formula  symmetry  system  theory  remark  result
cubic metallic rhodium  Fm-3m  cleavage through a sheet of interstitial H in the (111) plane, H coverage of the plane 31.98 atoms nm⁻² or 2 per primitive 1×1 cell, no net cell charge, cleavage through a 2.19 Å interlayer gap  r2SCAN+rVV10 on r2SCAN geometries  the guests' form in the crystal is probably only metastable  change in relaxed ideal work of fracture per H atom (energy at the new surface minus that in the bulk, negative if embrittling) -0.78 eV; change in relaxed work of separation ΔW_sep/W_sep,0 relative to the pure crystal -75.4 %
bare Ta(110)  -  N atom (in C6H18N3Si; bonded to 2 C and Si) of reacted SiH(NMe2)3 (split into C6H18N3Si (on Ta) and H (on Ta)), coverage 0.81 per nm²  RPBE ΔSCF on r2SCAN+rVV10 geometries  its lab check passed, but had no case like this; other products may be lower  N 1s core-level binding energy (CLBE, Fermi-level reference, aligned to one measured peak) 398.53 eV
V_O + 2H defect close to the β-Ga2O3(-201)/amorphous Al2O3 interface  -  z = 3.1 Å into amorphous Al2O3, with z = 0 at interface 1  HISS  one site in one model; shallow levels aren't counted; the passivant doesn't stay bonded at the defect; its depth differs with its charge  favoured charge state q at E_F = E_VBM of β-Ga2O3 4 e; favoured charge state q at E_F = E_CBM of β-Ga2O3 2 e
bare amorphous Al2O3  -  surface Al atom (bonded to 5 O, and to F of the adsorbate; 0.9 Å below the adsorbate-free surface's top heavy atom) beside reacted WF6 (split into F5W (on Al and O) and F (on Al)), coverage 0.90 per nm²  r2SCAN+rVV10  one small patch, and a learned potential made the glass; other products may be lower  shortest Al–O bond 1.82 Å; Al-O bond length (max) 2.01 Å; bond length between surface Al and adsorbate F 1.99 Å